Task: estimate the r2SCAN+rVV10//rev-vdW-DF2 result for the surface reaction Al(Me-amd)I(ads) → AlI(ads) + Me-amd(ads) on Al3Sc(111) with mixed Al/Sc termination (Me-amd: N,N'-dimethylacetamidinate) (remark: the same calculation in rev-vdW-DF2 missed its lab check; DFT didn't follow the whole path).
Answer: forward barrier Ea,fwd, referenced to the adsorbed reactant 0.54 eV

Q: What does r²SCAN give for an O atom (of a hydroxyl; neighbours Ga at 1.93 Å (which has 3 O), In at 2.09 Å (5 O), In at 2.62 Å (6 O); H at 1.012 Å; 1.01 Å from the defect) at interstitial H (charge -1; as a hydroxyl; nearest metals Ga at 2.5 Å, In at 2.6 Å, In at 2.8 Å, In at 2.8 Å and In at 3.1 Å) in reduced-density amorphous InGaZnO4 (ρ = 5.24 g cm⁻³) (remark: such values missed their lab check; a learned potential made the glass; metals trap two of the electrons, and in HSE06 such forms are almost never as stable as charge +1)?
A: The C_Q(¹⁷O) is 5.12 MHz and the quadrupolar asymmetry is 0.65.

Task: estimate the GGA-PBEsol result for Pca2₁ HfO2 with 3.12% Al on cation sites and 1.56% F on anion sites (zero pressure, single Hf31AlO63F SQS realization, lowest switching path found with all atoms free to move independently, 32 f.u.) (remark: not checked against measurements).
Answer: polarization switching barrier 62.2 meV per formula unit

Q: What does r2SCAN+rVV10 give for the band of the scissor of CH2 bonded to two C (mixed with the antisymmetric deformation of CH3 bonded to O; one mode per cell) at the reacting site after the step Si-H* + Si(nPr)(OMe)3 → Si-Si(nPr)(OMe)2* + MeOH on Si(100)-(2×1)-H phase with all dimers doubly occupied as H–Si–Si–H (lateral cell size 1.2 nm²) (remark: the product may have lower forms)?
A: The share of the assigned vibration in the band is 47 %.

Task: estimate the r²SCAN result for an O atom (bonded to 2 Ga and 1 Zn; 3.49 Å from the defect) at interstitial H (charge -1; as H on metal; nearest metals Ga at 1.6 Å, Ga at 2.5 Å, Zn at 2.8 Å, Zn at 2.9 Å and Zn at 3.4 Å) in amorphous In-Ga-Zn oxide (In:Ga:Zn = 1:3:2) (remark: not checked against measurements; a learned potential made the glass; usually not the lowest form at this charge; includes a lasting rearrangement of the glass; without the cell's charged background, about 0.2 eV higher per unit of positive charge; with the core hole its sign may differ).
Answer: ΔEB(O 1s, initial state) with respect to the pristine-film O average -0.26 eV and O 1s BE shift (initial state only, same atom, defective minus pristine) 0.00 eV

Q: What does ωB97M-V//ωB97X-D3(BJ) give for gaseous Nb(NtBu)F2 (name: (tert-butylimido)difluoroniobium)?
A: The Nb 4d character of the added electron's orbital in the geometry-optimised anion is 59 %, the Nb 5s character of the added electron's orbital in the geometry-optimised anion is 38 % and the RMS orbital radius of the additional electron in the relaxed negative ion is 1.8 angstrom.

Q: What does transition-state theory on rev-vdW-DF2//r2SCAN+rVV10 give for the reaction [C3H6Cl2Si]H* + RuO4 → [C3H6Cl2Si]ORuO2(OH)* at a full inhibitor layer of trichloro(propyl)silane (bound by Si(nPr)Cl3 → SiC3H7Cl2* + Cl*; 2.0 per nm²) on clean Cu(111) (supercell area 1.48 nm², p_gas = 10 Pa) (remark: not checked against measurements; an unconfirmed saddle; the product can fall back, so it assumes a further step that takes 1 s; with estimated vibrations)?
A: The log10 of the site-normalised net rate (s⁻¹) at 150 °C, parallel reactions not considered is -7.2, the log10 of the site-normalised net rate (s⁻¹) at 250 °C, parallel reactions not considered is -7.5 and the log10 of the site-normalised net rate (s⁻¹) at 350 °C, parallel reactions not considered is -8.2.

Task: estimate the HSE06 on r2SCAN+rVV10 geometries result for the tetragonal polymorph of ZrO2 (P42/nmc) with germanium replacing 6.25% of the host cations (polar-phase (001) in-plane lattice, ε∥ = +2%, this phase in its lowest-energy epitaxial orientation, single quasirandom Zr30Ge2O64 supercell) (remark: not checked against measurements; the tetragonal cell is distorted, and is tetragonal only on average).
Answer: calculated band gap (counting any defect levels) 5.73 eV